{"compound": "LaOsI (lanthanum osmium iodide)", "space_group": "No. 164", "method": "r2SCAN+rVV10", "energy of formation [eV per atom]": -0.90}
{"compound": "Hg(CNO)2", "space_group": "R-3m", "method": "r2SCAN+rVV10", "density [g/cm³]": 4.33, "energy above competing phases [meV/atom]": 1002, "cohesive energy [eV/atom]": 4.10}